formula  symmetry  case  functional  remark  result
amorphous InGaZnO4  -  O atom (bonded to 2 In and 1 Ga; 3.57 Å from the defect) at interstitial H (charge -1; as H on metal; nearest metals Zn at 1.6 Å, Ga at 1.8 Å, Ga at 2.7 Å, In at 3.1 Å and Ga at 3.3 Å)  DFT (r2SCAN)  such values missed their lab check; a learned potential made the glass; usually not the lowest form at this charge  quadrupole coupling C_Q of ¹⁷O 4.55 MHz; field-gradient asymmetry η 0.18
the gas-phase ligand exchange CuI + Zn(C2H5)2 → Cu(C2H5) + Zn(C2H5)I  -  -  PBE0-D3(BJ)//ωB97X-D3(BJ)  not checked against measurements  reaction enthalpy at 298 K 1.9 kJ/mol
Si–C bond scission by water in the low-k SiOCH cluster model SiF3–CH3 under aqueous conditions  -  4 additional explicit water molecules, pure water, associative mechanism  r2SCAN-D4/SMD//B3LYP-D4  this method missed its lab check  Gibbs energy of the product complex relative to the separated reactants (25 °C) -70.2 kJ/mol
a vacancy of Zr in amorphous ZrB2  -  mean over sites  PBEsol on r2SCAN geometries  not checked against measurements; a learned potential made the glass; sites were chosen for an easy hop of the host's atom  barrier for a neighbouring Zr atom to hop in 1.40 eV
α-Al2O3  R-3c  Zn_Al, atoms exchanged with reservoirs of the pure elements  rev-vdW-DF2 with HSE06 band edges  not checked against measurements  formation energy with Fermi level in mid gap 4.18 eV; most stable charge with Fermi level in mid gap -1 e
hydroxylated (001) surface of monoclinic HfO2, bearing 7.6 bridging OH groups per square nanometre  -  reaction O-H* + ZnEt2 → O-ZnEt* + C2H6 (first ligand exchange), surface cell area 1.06 nm²  r2SCAN+rVV10  -  length of the new Zn-O bond in the product 2.01 Å
gaseous Cr(acac)2⁺  -  quartet, cation of: bis(acetylacetonato)chromium  ωB97X-D3(BJ)  -  Cr-O distance (center to ligand) 1.860 Å; smallest O-Cr-O angle 91 degrees; largest O-Cr-O angle 122 degrees
anatase TiO2 with 1 Mg for Ti and 1 O vacancy in 12 formula units  -  lowest arrangement found, stress-free, space group P1, the ideal anatase cell's axes a ≤ b  r2SCAN+rVV10  this method missed its lab check  soft-mode frequency along a 281 cm-1; soft-mode frequency along b 112 cm-1; soft-mode frequency along c 337 cm-1; soft-mode share of the ionic permittivity along a 0.28; soft-mode share of the ionic permittivity along b 0.15; soft-mode share of the ionic permittivity along c 0.18